Calculated properties

Pb2STe (Pm) by GGA-PBE -> mean nearest-neighbour distance of Pb 2.826 angstrom